Computed values

1. La4GeTe2Se (P2/m): r2SCAN+rVV10 resistivity times mean free path along worst axis 32.2 ×10⁻¹⁶ Ω m²
2. La2AsBr2 (P-3m1): r2SCAN+rVV10 resistivity times mean free path along worst axis 941 ×10⁻¹⁶ Ω m²